First-principles data

crystal  symmetry  system  method  remark  result
amorphous SiO$_2$ with 4.1 Si-CH$_3$ groups/nm²  -  C atom (in a molecule with no bond to the surface; bonded to 3 C and Hf; one of 2 alike) of intact adsorbed Hf(MeCp)2Me(OMe), adsorption density 0.69 nm⁻²  r²SCAN+rVV10  one small patch, and a learned potential made the glass  height relative to the topmost heavy atom of the surface before adsorption 1.8 Å
(0001) face of β-Si$_3$N$_4$ bearing 6.0 NH$_2$ and 6.0 NH per 100 Å²  -  reaction N-H* + SiH2Me2 → N-SiHMe2* + H2 (first ligand exchange), cell area 1.50 nm²  r²SCAN+rVV10  charges from the smooth valence density  AIM charge of the reacting N atom in the transition structure -1.90 e; AIM charge of the reacting Si atom in the transition structure 2.76 e
beta-Ga2O3  C2/m  Cl on O's site, charge +1, at a 3-fold site of O, Cs symmetry, atom: the defect's Cl, with 3 Ga and 2 O as neighbours  r²SCAN  -  highest single-atom vibrational wavenumber with all other atoms frozen 344 1/cm; Einstein wavenumber along the intermediate principal axis (all other atoms fixed) 260 1/cm; ν̃_E (softest axis, all other atoms fixed) 237 1/cm
Na$_2$Si$_2$O$_5$ (amorphous)  -  reaction Na-O + H2 → Na-H + H-O of one molecule with one Na-O bond, typical-bond average, N = 2  r²SCAN+rVV10  barely checked against measurements; a learned potential made the glass; probably about 0.2 eV too low, to judge by coupled cluster on molecules; the search is unsure in glasses with a metal; many such bonds gave no path; at some sites the attacked bond doesn't fully break; at some sites it includes a lasting rearrangement of the glass  energy of the transition state with respect to the separated reactants (free molecule and glass) 1.68 eV
Ir(111) clean surface  -  reaction CoCp2 → Co(C5H5)* + C5H5* (dissociative adsorption), 1.02 nm² supercell  r²SCAN+rVV10  not checked against measurements  pre-reaction adsorption energy, negative when bound -1.77 eV; product energy referenced to the separated reactants -4.08 eV; E(product, best site found) − E(separated reactants) -4.16 eV
α-quartz germanium(IV) oxide  -  Sc-on-Ge substitution (Sc$_{\mathrm{Ge}}$), growth conditions chosen to minimise the dopant's formation energy, chemical potentials of -8.32 eV (Sc) and -3.08 eV (Ge) referenced to the elements  r²SCAN with HSE06 band edges  not checked against measurements  energy of formation for net charge +1 with the electron chemical potential at the VBM 1.97 eV; energy of formation for net charge -1 with the electron chemical potential at the VBM 5.42 eV; defect formation energy E^f for a mid-gap Fermi level 2.68 eV
aqueous [Pt(C6H5N3)(OH)4(H2O)]  -  octahedral, singlet, ligand bound by 1 ring N, protonated at ring N; ligand, in any protonation state: benzotriazole  ωB97M-V/SMD//B3LYP-D4 with no outer waters  -  net atomic charge of platinum from intrinsic atomic orbitals 1.71 e; intrinsic atomic orbital charge on the benzotriazole ligand 0.29 e; average IAO charge per hydroxide ligand -0.55 e; aqua ligand charge (IAO) 0.20 e; intrinsic atomic orbital (IAO) charge of the most positive hydrogen 0.448 e
gaseous AsOI  -  name: iodooxoarsenic  binary-encounter-Bethe (BEB) theory on Hartree-Fock orbitals with an ωB97M-V threshold  this method missed its lab check  peak electron-impact total ionization cross section (TICS) 9.68 Å²